Calculated properties

Q: What does DFT (r2SCAN) give for scheelite-type neodymium(III) arsenate?
A: The neodymium phonon band centre is 143 cm-1, the arsenic phonon band centre is 333 cm-1 and the oxygen phonon band centre is 463 cm-1.

Task: estimate the DFT (r2SCAN) result for GaGeO3 (P-31m, trigonal).
Answer: gallium phonon band centre 240 cm-1, germanium phonon band centre 277 cm-1 and oxygen phonon band centre 486 cm-1

Q: What does DFT (r2SCAN) give for CsBi(SeO4)2 (R-3, rhombohedral)?
A: The cesium phonon band centre is 52 cm-1, the bismuth phonon band centre is 88 cm-1, the selenium phonon band centre is 325 cm-1 and the oxygen phonon band centre is 411 cm-1.

Task: estimate the DFT (r2SCAN) result for the ruthenium iridium oxide Ru3IrO8 (Immm, orthorhombic).
Answer: ruthenium phonon band centre 259 cm-1, iridium phonon band centre 204 cm-1 and oxygen phonon band centre 514 cm-1

Task: estimate the DFT (r2SCAN) result for La3PtO7 (Cmcm).
Answer: lanthanum phonon band centre 127 cm-1, platinum phonon band centre 188 cm-1 and oxygen phonon band centre 371 cm-1

Task: estimate the r2SCAN+rVV10 result for gold(I) fluoride (Pnma, orthorhombic).
Answer: first moment of the normalized phonon density of states 204 cm-1, Θ_D from the first moment of the phonon DOS 391 K, maximum phonon gap 54 cm-1, E_ZPE 37.9 meV per atom and c_v at 298 K 0.209 kJ/(kg K)

Q: What does r2SCAN+rVV10 give for Re2O4Cl5 (P1, triclinic)?
A: The rhenium phonon band centre is 167 cm-1, the oxygen phonon band centre is 472 cm-1 and the chlorine phonon band centre is 193 cm-1.

Q: What does DFT (r2SCAN) give for L12 LaSn3 (Pm-3m)?
A: The lanthanum phonon band centre is 90 cm-1 and the tin phonon band centre is 80 cm-1.

Task: estimate the DFT (r2SCAN) result for CdBeS2 (I-42d).
Answer: cadmium phonon band centre 103 cm-1, beryllium phonon band centre 468 cm-1 and sulfur phonon band centre 270 cm-1

Q: What does r2SCAN+U give for Ba2SrFe2O6 (I4/mmm)?
A: The barium phonon band centre is 113 cm-1, the strontium phonon band centre is 150 cm-1, the iron phonon band centre is 254 cm-1 and the oxygen phonon band centre is 355 cm-1.

Task: estimate the DFT (r2SCAN) result for ZnGeAsP (Cc).
Answer: zinc phonon band centre 153 cm-1, germanium phonon band centre 195 cm-1, arsenic phonon band centre 185 cm-1 and phosphorus phonon band centre 308 cm-1

Q: What does r2SCAN+U+rVV10 give for Fe(AsF3)2(AsF6)2 (P21/c, monoclinic)?
A: The iron phonon band centre is 210 cm-1, the arsenic phonon band centre is 281 cm-1 and the fluorine phonon band centre is 337 cm-1.

Task: estimate the DFT (r2SCAN) result for La2ZnRuO6 (R-3).
Answer: lanthanum phonon band centre 119 cm-1, zinc phonon band centre 187 cm-1, ruthenium phonon band centre 255 cm-1 and oxygen phonon band centre 368 cm-1

Q: What does r2SCAN+U give for the magnesium nickel oxide Mg3Ni5O8 (R-3m, rhombohedral)?
A: The magnesium phonon band centre is 342 cm-1, the nickel phonon band centre is 230 cm-1 and the oxygen phonon band centre is 432 cm-1.

Q: What does DFT (r2SCAN) give for the scandium tungsten nitride ScWN3 (P21/m, monoclinic)?
A: The scandium phonon band centre is 253 cm-1, the tungsten phonon band centre is 195 cm-1 and the nitrogen phonon band centre is 541 cm-1.

Q: What does DFT (r2SCAN) give for AgPtIrO6 (P-31c)?
A: The first moment of the normalized phonon density of states is 359 cm-1, the Θ_D from the first moment of the phonon DOS is 688 K, the maximum phonon gap is 117 cm-1, the E_ZPE is 66.7 meV per atom and the c_v at 298 K is 0.288 kJ/(kg K).

Task: estimate the r2SCAN+rVV10 result for germanium diselenide (Fdd2, orthorhombic).
Answer: germanium phonon band centre 203 cm-1 and selenium phonon band centre 138 cm-1

Q: What does DFT (r2SCAN) give for L10 manganese aluminum?
A: The manganese phonon band centre is 198 cm-1 and the aluminum phonon band centre is 283 cm-1.

Q: What does r2SCAN+rVV10 give for the barium magnesium arsenide Ba3Mg2As4 (C2/m, monoclinic)?
A: The first moment of the normalized phonon density of states is 137 cm-1, the Θ_D from the first moment of the phonon DOS is 264 K, the maximum phonon gap is 52 cm-1, the E_ZPE is 25.5 meV per atom and the c_v at 298 K is 0.282 kJ/(kg K).

Q: What does r2SCAN+rVV10 give for Ag2Al2Te3Se (C2, monoclinic)?
A: The silver phonon band centre is 77 cm-1, the aluminum phonon band centre is 288 cm-1, the tellurium phonon band centre is 111 cm-1 and the selenium phonon band centre is 146 cm-1.

Task: estimate the DFT (r2SCAN) result for the silver cobalt sulfide AgCoS2 (R-3m, rhombohedral).
Answer: silver phonon band centre 84 cm-1, cobalt phonon band centre 268 cm-1 and sulfur phonon band centre 313 cm-1

Task: estimate the r2SCAN+U result for cerium(III) vanadium(III) oxide (P21/c, monoclinic).
Answer: cerium phonon band centre 129 cm-1, vanadium phonon band centre 307 cm-1 and oxygen phonon band centre 400 cm-1

Q: What does DFT (r2SCAN) give for the lanthanum copper oxide LaCuO3 (R-3c, rhombohedral)?
A: The lanthanum phonon band centre is 125 cm-1, the copper phonon band centre is 275 cm-1 and the oxygen phonon band centre is 369 cm-1.

Task: estimate the DFT (r2SCAN) result for intermetallic CsIn3 (I-4m2, tetragonal).
Answer: cesium phonon band centre 47 cm-1 and indium phonon band centre 92 cm-1

Task: estimate the r2SCAN+rVV10 result for barium monoxide (P63/mmc, hexagonal).
Answer: barium phonon band centre 101 cm-1 and oxygen phonon band centre 255 cm-1

Q: What does r2SCAN+rVV10 give for tantalum(IV) sulfide (R-3m, rhombohedral)?
A: The tantalum phonon band centre is 117 cm-1 and the sulfur phonon band centre is 293 cm-1.

Q: What does r2SCAN+U give for ZnMnGeO4 (Pnma, orthorhombic)?
A: The zinc phonon band centre is 166 cm-1, the manganese phonon band centre is 187 cm-1, the germanium phonon band centre is 293 cm-1 and the oxygen phonon band centre is 440 cm-1.

Q: What does r2SCAN+rVV10 give for C6H4Cl2N2NiO (P2/c, monoclinic)?
A: The nickel phonon band centre is 189 cm-1, the carbon phonon band centre is 870 cm-1, the oxygen phonon band centre is 592 cm-1, the nitrogen phonon band centre is 712 cm-1, the hydrogen phonon band centre is 1657 cm-1 and the chlorine phonon band centre is 183 cm-1.

Task: estimate the DFT (r2SCAN) result for intermetallic Ba3Ga2Al3 (P63/mmc, hexagonal).
Answer: barium phonon band centre 74 cm-1, gallium phonon band centre 118 cm-1 and aluminum phonon band centre 203 cm-1

Q: What does DFT (r2SCAN) give for the barium indium niobium oxide Ba4InNbO8 (Cmmm, orthorhombic)?
A: The barium phonon band centre is 102 cm-1, the indium phonon band centre is 183 cm-1, the niobium phonon band centre is 255 cm-1 and the oxygen phonon band centre is 346 cm-1.

Task: estimate the r2SCAN+rVV10 result for the barium magnesium arsenide Ba2MgAs2 (Cmc21, orthorhombic).
Answer: barium phonon band centre 86 cm-1, magnesium phonon band centre 215 cm-1 and arsenic phonon band centre 129 cm-1

Task: estimate the r2SCAN+U result for Mn(SO2)2(AsF6)2 (Fdd2, orthorhombic).
Answer: manganese phonon band centre 183 cm-1, arsenic phonon band centre 345 cm-1, sulfur phonon band centre 392 cm-1, oxygen phonon band centre 419 cm-1 and fluorine phonon band centre 339 cm-1